Simulation summary

Task: estimate the PBE0-D3(BJ)//ωB97X-D3(BJ) result for the gas-phase oxidative-addition pathway from IrH(PF3)3 + NH3 to IrH2(NH2)(PF3)3 (remark: the same calculation in ωB97M-V missed its lab check on activation energies; the saddle lies below the product; strong spin-orbit coupling is left out).
Answer: activation enthalpy at 298 K (from separated reactants, singlet path) 79.7 kJ/mol

Q: What does PBE0-D3(BJ)//ωB97X-D3(BJ) give for the ligand-exchange channel of the gas-phase Ta(CH3)3Cl2 + SiH3N(CH3)2 reaction leading to Ta(N(CH3)2)(CH3)3Cl + SiH3Cl (remark: not checked against measurements)?
A: The activation enthalpy at 298 K (from separated reactants, singlet path) is 67.7 kJ/mol.

Q: What does CCSD(T)//ωB97X-D3(BJ) give for the gas-phase reaction Al(CH3O)2(CH3) + CH3OH → Al(CH3O)3 + CH4 (remark: the same calculation in ωB97M-V missed its lab check on activation energies)?
A: The activation enthalpy at 298 K (from separated reactants, singlet path) is -7.4 kJ/mol.

Q: What does PW6B95-D3(BJ)//ωB97X-D3(BJ) give for the gas-phase ligand exchange VCl4 + SiH3N(CH3)2 → V(N(CH3)2)Cl3 + SiH3Cl (remark: not checked against measurements)?
A: The activation enthalpy at 298 K (from separated reactants, doublet path) is 15.7 kJ/mol.

Q: What does PBE0-D3(BJ)//ωB97X-D3(BJ) give for the gas-phase addition Mo((CH3)3CN)2Cl2 + CH3OH → Mo((CH3)3CNH)((CH3)3CN)(CH3O)Cl2 (remark: not checked against measurements)?
A: The activation enthalpy at 298 K (from separated reactants, singlet path) is 34.3 kJ/mol.

Task: estimate the PBE0-D3(BJ)//ωB97X-D3(BJ) result for the gas-phase reaction Ti(CH3)(NH2)Cl2 + NH3 → Ti(CH3)(NH2)2Cl + HCl (remark: the same calculation in ωB97M-V missed its lab check on activation energies; the saddle lies below the separated products).
Answer: activation enthalpy at 298 K (from separated reactants, singlet path) 50.7 kJ/mol

Task: estimate the r2SCAN-D4//ωB97X-D3(BJ) result for the gas-phase oxidative-addition pathway from Pt(CH2CHCH2)2 + HCl to PtH(CH2CHCH2)2Cl (remark: the same calculation in ωB97M-V missed its lab check on activation energies).
Answer: activation enthalpy at 298 K (from separated reactants, singlet path) 63.8 kJ/mol

Q: What does ωB97M-V//ωB97X-D3(BJ) give for the ligand redistribution HfF4(g) + SiH(CH3)3(g) → HfHF3(g) + SiF(CH3)3(g) (remark: not checked against measurements)?
A: The activation enthalpy at 298 K (from separated reactants, singlet path) is 72.2 kJ/mol.

Task: estimate the r2SCAN-D4//ωB97X-D3(BJ) result for the reaction of Ti(CH3)Cl3 with SiHCl3 to form Ti(SiCl3)Cl3 and CH4 in the gas phase (remark: not checked against measurements).
Answer: activation enthalpy at 298 K (from separated reactants, singlet path) 105.8 kJ/mol

Task: estimate the PBE0-D3(BJ)//ωB97X-D3(BJ) result for the gas-phase oxidative addition Pt(CH2CHCH2)2 + H2O → PtH(CH2CHCH2)2(OH) (remark: the same calculation in ωB97M-V missed its lab check on activation energies; part of the path wasn't followed, so the barrier may be higher).
Answer: activation enthalpy at 298 K (from separated reactants, singlet path) 192.5 kJ/mol

Task: estimate the ωB97M-V//ωB97X-D3(BJ) result for the protonolysis reaction Ti(CH3)Cl3 + (CH3)2NNH2 → Ti(CH3N(CH3)NH)Cl3 + CH4 in the gas phase (remark: this method missed its lab check on activation energies).
Answer: activation enthalpy at 298 K (from separated reactants, singlet path) 41.7 kJ/mol

Task: estimate the r2SCAN-D4//ωB97X-D3(BJ) result for the gas-phase protolysis PtF6 + CH3C(O)OH → Pt(CH3C(O)O)F5 + HF (remark: the same calculation in ωB97M-V missed its lab check on activation energies; strong spin-orbit coupling is left out).
Answer: activation enthalpy at 298 K (from separated reactants, triplet path) 41.8 kJ/mol

Q: What does PBE0-D3(BJ)//ωB97X-D3(BJ) give for the gas-phase reaction BBr2NH2 + NH3 → BBr(NH2)2 + HBr (remark: the same calculation in ωB97M-V missed its lab check on activation energies)?
A: The activation enthalpy at 298 K (from separated reactants, singlet path) is 2.5 kJ/mol.

Task: estimate the PW6B95-D3(BJ)//ωB97X-D3(BJ) result for the gas-phase protolysis MoCp2Cl2 + HCOOH → Mo(HCOO)Cp2Cl + HCl (remark: the same calculation in ωB97M-V missed its lab check on activation energies; spin-contaminated).
Answer: activation enthalpy at 298 K (from separated reactants, singlet path) 79.9 kJ/mol

Task: estimate the r2SCAN-D4//ωB97X-D3(BJ) result for the gas-phase insertion Nb(CH3)3Cl2 + SiF2 → Nb(SiF2CH3)(CH3)2Cl2 (remark: the same calculation in ωB97M-V missed its lab check on activation energies).
Answer: activation enthalpy at 298 K (from separated reactants, singlet path) -6.7 kJ/mol

Task: estimate the ωB97M-V//ωB97X-D3(BJ) result for the gas-phase addition Mo((CH3)3CN)2Cl2 + SiH4 → Mo((CH3)3CNH)((CH3)3CN)(SiH3)Cl2 (remark: not checked against measurements).
Answer: activation enthalpy at 298 K (from separated reactants, singlet path) 121.5 kJ/mol

Q: What does ωB97M-V//ωB97X-D3(BJ) give for the gas-phase oxidative addition RhH(CO)3 + HF → RhH2F(CO)3 (remark: this method missed its lab check on activation energies)?
A: The activation enthalpy at 298 K (from separated reactants, singlet path) is 132.8 kJ/mol.

Q: What does r2SCAN-D4//ωB97X-D3(BJ) give for vapor-phase HBr addition to WOCl4 producing W(OH)BrCl4 (remark: not checked against measurements)?
A: The activation enthalpy at 298 K (from separated reactants, singlet path) is 67.0 kJ/mol.

Q: What does PBE0-D3(BJ)//ωB97X-D3(BJ) give for the gas-phase oxidative-addition pathway from PtCl2(CO) + HBr to PtHBrCl2(CO) (remark: the same calculation in ωB97M-V missed its lab check on activation energies)?
A: The activation enthalpy at 298 K (from separated reactants, singlet path) is -14.9 kJ/mol.

Q: What does PW6B95-D3(BJ)//ωB97X-D3(BJ) give for the protonolysis reaction Al(CH3)2Cl + HN(CH3)2 → Al(N(CH3)2)(CH3)Cl + CH4 in the gas phase (remark: the same calculation in ωB97M-V missed its lab check on activation energies)?
A: The activation enthalpy at 298 K (from separated reactants, singlet path) is 8.9 kJ/mol.

Task: estimate the ωB97M-V//ωB97X-D3(BJ) result for the gas-phase reaction between Si(CH3)4 and SiHCl yielding the insertion product CH3SiHClSi(CH3)2CH3 (remark: this method missed its lab check on activation energies).
Answer: activation enthalpy at 298 K (from separated reactants, singlet path) 70.8 kJ/mol

Task: estimate the CCSD(T)//ωB97X-D3(BJ) result for the gas-phase reaction B(CH3)(NH2)2 + NH3 → B(NH2)3 + CH4 (remark: the same calculation in ωB97M-V missed its lab check on activation energies).
Answer: activation enthalpy at 298 K (from separated reactants, singlet path) 210.1 kJ/mol

Task: estimate the PW6B95-D3(BJ)//ωB97X-D3(BJ) result for the ligand redistribution GeH4(g) + Al(CH3)2Cl(g) → GeH3Cl(g) + AlH(CH3)2(g) (remark: not checked against measurements; the saddle lies below the separated products).
Answer: activation enthalpy at 298 K (from separated reactants, singlet path) 91.3 kJ/mol

Task: estimate the ωB97M-V//ωB97X-D3(BJ) result for the gas-phase reaction WCl4I + HI → WCl3I2 + HCl (remark: this method missed its lab check on activation energies; strong spin-orbit coupling is left out).
Answer: activation enthalpy at 298 K (from separated reactants, doublet path) 23.8 kJ/mol

Task: estimate the CCSD(T)//ωB97X-D3(BJ) result for the gas-phase addition WO2Cl2 + SiH3N(CH3)2 → WO(N(CH3)2)(SiH3O)Cl2 (remark: not checked against measurements; its basis overbinds saddles with such heavy atoms, so the barrier is probably too low).
Answer: activation enthalpy at 298 K (from separated reactants, singlet path) -17.9 kJ/mol

Q: What does PW6B95-D3(BJ)//ωB97X-D3(BJ) give for the gas-phase abstraction Co(acac)2 + NH2 → Co(CH3C(O)CHC(CH2)O)(acac) + NH3 (acac: acetylacetonate) (remark: the same calculation in ωB97M-V missed its lab check on activation energies)?
A: The activation enthalpy at 298 K (from separated reactants, quintet path) is 17.3 kJ/mol.

Task: estimate the r2SCAN-D4//ωB97X-D3(BJ) result for the gas-phase metathesis Ni(C3H5)(C5H5) + SiH(CH3)3 → NiH(C5H5) + Si(CH2CHCH2)(CH3)3 (remark: not checked against measurements).
Answer: activation enthalpy at 298 K (from separated reactants, triplet path) 132.0 kJ/mol

Task: estimate the PBE0-D3(BJ)//ωB97X-D3(BJ) result for the gas-phase abstraction Ga(CH3)3 + Br → Ga(CH2)(CH3)2 + HBr (remark: the same calculation in ωB97M-V missed its lab check on activation energies; the saddle lies below the separated products).
Answer: activation enthalpy at 298 K (from separated reactants, doublet path) 28.1 kJ/mol

Task: estimate the PBE0-D3(BJ)//ωB97X-D3(BJ) result for the gas-phase oxidative addition Rh(C2H4)2(acac) + CH3OH → RhH(C2H4)2(CH3O)(acac) (acac: acetylacetonate) (remark: the same calculation in ωB97M-V missed its lab check on activation energies).
Answer: activation enthalpy at 298 K (from separated reactants, singlet path) 158.4 kJ/mol

Q: What does ωB97M-V//ωB97X-D3(BJ) give for the gas-phase protolysis TaHCp2(OH)2 + H2O → TaCp2(OH)3 + H2 (remark: this method missed its lab check on activation energies)?
A: The activation enthalpy at 298 K (from separated reactants, singlet path) is 72.5 kJ/mol.

Q: What does r2SCAN-D4//ωB97X-D3(BJ) give for the gas-phase reaction SiBr4 + CH3CH(CH3)OH → SiBr3OCH(CH3)2 + HBr (remark: the same calculation in ωB97M-V missed its lab check on activation energies; part of the path wasn't followed, so the barrier may be higher)?
A: The activation enthalpy at 298 K (from separated reactants, singlet path) is 39.7 kJ/mol.

Task: estimate the PW6B95-D3(BJ)//ωB97X-D3(BJ) result for the gas-phase protolysis Si(OCH3)4 + HBr → SiBr(OCH3)3 + CH3OH (remark: the same calculation in ωB97M-V missed its lab check on activation energies).
Answer: activation enthalpy at 298 K (from separated reactants, singlet path) 62.4 kJ/mol